DFT results

| Formula | Symmetry | Functional | Remark | Mixing enthalpy with respect to R3m In4AlPAs4 and R3m In4GaPAs4 [meV per atom] |
|---|---|---|---|---|
| ordered In0.8Al0.1Ga0.1P0.2As0.8 | Pm | HSEsol | doubtful: it includes the strain energy of another functional's geometry | 0.423 |